Calculated properties

tetragonal Nb3WFe2 intermetallic in P4/mmm, No. 123 (AFM stacking of FM (110) layers) was studied in SCAN, where its magnetic moment per atom equals 0.00 Bohr magnetons per atom.
rhombohedral CoAg intermetallic in R-3m, No. 166 (AFM stacking of FM (0001) layers) was studied in LDA, where its magnetic moment per atom equals 0.00 Bohr magnetons per atom.
tetragonal Y4Rh2Co2BC in I4/mmm, No. 139 (uniaxial strain ∥ [001]: -0.5%) was studied in HSE06, where its magnetic moment per atom equals 0.26 Bohr magnetons per atom.
L12 PtNi3 in Pm-3m (spins ferromagnetic) was studied in HSE06, where its magnetic moment per atom equals 0.70 Bohr magnetons per atom. Experiment gives PtNi3 (Cu3Au type (L1_2), ordered, Pm-3m) a saturation moment per atom of 0.38 μB (annealed, ordered; extrapolated to 0 K).
tetragonal erbium titanium silicide (ErTiSi) in P4/nmm, No. 129 (+2.4% (110) biaxial strain) was studied in HSEsol, where its magnetic moment per atom equals 1.40 Bohr magnetons per atom.
Within r2SCAN+D3(BJ), monoclinic platinum vanadium selenide (PtV2Se6) in C2/m, No. 12 (AFM stacking of FM (010) layers) is found to have a magnetic moment per atom of 0.00 Bohr magnetons per atom.
monoclinic yttrium gadolinium scandium sulfide (Y2GdScS6) in C2/m, No. 12 was studied in r²SCAN, where its magnetic moment per atom equals 0.70 Bohr magnetons per atom.
CoPt2Ni5 in I4/mmm (+0.75% uniaxial strain along [001]) was studied in r²SCAN, where its magnetic moment per atom equals 0.77 Bohr magnetons per atom.
Within r²SCAN, monoclinic VCd intermetallic in P21/m, No. 11 is found to have a magnetic moment per atom of 0.25 Bohr magnetons per atom.
tetragonal manganese iron germanide (MnFeGe2) in P4/mmm, No. 123 (-2.25% equibiaxial strain in (100), other strain components zero) was studied in N12, where its magnetic moment per atom equals 0.13 Bohr magnetons per atom.
monoclinic Mn3Pt5 intermetallic in P2/m, No. 10 was studied in r²SCAN, where its magnetic moment per atom equals 0.00 Bohr magnetons per atom.
rhombohedral manganese gallium vanadium selenide (Mn3GaVSe8) in R3m, No. 160 (+1% equibiaxial strain in (0001), other strain components zero) was studied in HSE06 (remark: doubtful), where its magnetic moment per atom equals 0.54 Bohr magnetons per atom.
tetragonal Sr2NiO3Cl in P4/nmm, No. 129 was studied in AM05, where its magnetic moment per atom equals 0.12 Bohr magnetons per atom.
tetragonal bismuth manganese aluminum oxide (Bi2MnAlO6) in P4/mmm, No. 123 was studied in HSEsol, where its magnetic moment per atom equals 0.40 Bohr magnetons per atom.
Within TASK, monoclinic MoTlOCl4 in C2, No. 5 (uniaxial strain ∥ [001]: +1%) is found to have a magnetic moment per atom of 0.14 Bohr magnetons per atom.
tetragonal MnPt7 intermetallic in I4/mmm, No. 139 (uniaxial strain ∥ [110]: +1.5%) was studied in N12, where its magnetic moment per atom equals 0.58 Bohr magnetons per atom.
cubic strontium copper tin oxide (SrCu3Sn4O12) in Im-3, No. 204 was studied in r²SCAN, where its magnetic moment per atom equals 0.15 Bohr magnetons per atom.
rhombohedral Co3Ni2Cu2 intermetallic in R3m, No. 160 (under 6 GPa) was studied in PBEsol, where its magnetic moment per atom equals 0.82 Bohr magnetons per atom.
Within LAK, tetragonal Fe2NiSn intermetallic in P4/mmm, No. 123 (at the lattice parameters of Ir2NiSn) is found to have a magnetic moment per atom of 1.59 Bohr magnetons per atom.
Within r2SCAN+rVV10, orthorhombic vanadium chromium boride (VCrB4) in Pmma, No. 51 (at the lattice parameters of VWB4) is found to have a magnetic moment per atom of 0.40 Bohr magnetons per atom.
Within MS-PBEl, hexagonal vanadium germanide (V5Ge3) in P63/mcm, No. 193 (remark: doubtful) is found to have a magnetic moment per atom of 0.26 Bohr magnetons per atom.
CoIn in Pm-3m was studied in vdW-DF-cx, where its magnetic moment per atom equals 0.15 Bohr magnetons per atom.
Within WC, UAs in Pm-3m is found to have a magnetic moment per atom of 1.30 Bohr magnetons per atom.
tetragonal CrCoCuSn intermetallic in P4/nmm, No. 129 was studied in MS1, where its magnetic moment per atom equals 1.08 Bohr magnetons per atom.